According to r²SCAN, the neutral Vac$_{\mathrm{Rh}}$ defect in Pt$_{2}$Rh (I4/mmm, tetragonal) (supercell size: 27 atoms) has a density of states within about 0.4 eV of the Fermi energy of 1.426 states/eV per atom. According to GGA-PBEsol, the neutral Al$_{\mathrm{i}}$ defect in AlHfNiPd (P$\bar{3}$m1, trigonal) (supercell size: 32 atoms) has a density of states within about 0.4 eV of the Fermi energy of 0.509 states/eV per atom. According to HSE06, the Se$_{\mathrm{P}}$ defect in PPt$_{3}$Y (Pm, monoclinic) (sublattice concentration 1/6) has a density of states within about 0.4 eV of the Fermi energy of 0.379 states/eV per atom. At the GGA-PBEsol level, the Ni$_{\mathrm{Au}}$ defect in AuBa$_{2}$ (P$\bar{3}$m1, trigonal) (sublattice concentration 1/9) shows a density of states within about 0.4 eV of the Fermi energy of 0.776 states/eV per atom. According to r2SCAN+D3(BJ)-ATM, CuPd$_{9}$Zr$_{2}$ (P4/mmm, tetragonal) has a density of states within about 0.4 eV of the Fermi energy of 0.584 states/eV per atom. According to TM, Au$_{2}$Ba$_{4}$O (I4/mmm, tetragonal) has a density of states within about 0.4 eV of the Fermi energy of 0.847 states/eV per atom. At the GGA-PBEsol level, the neutral B$_{\mathrm{i}}$ defect in Fe$_{2}$NbPd$_{9}$ (P4/mmm, tetragonal) (supercell size: 48 atoms) (remark: not the ground state) shows a density of states within about 0.4 eV of the Fermi energy of 0.820 states/eV per atom, an electron spin polarization in an energy window around E$_{F}$ of -47.04 %, a total spin magnetic moment of the cell of 34.17 μ_B and a maximum spin magnetic moment on a single atom of 3.410 μ_B. According to HSE06, the Y$_{\mathrm{Zr}}$ defect in Co$_{4}$TaZr (F$\bar{4}$3m, cubic) (sublattice concentration 1/4) has a density of states within about 0.4 eV of the Fermi energy of 0.508 states/eV per atom, an electron spin polarization in an energy window around E$_{F}$ of 29.66 %, a total spin magnetic moment of the cell of 20.96 μ_B and a maximum spin magnetic moment on a single atom of 1.880 μ_B.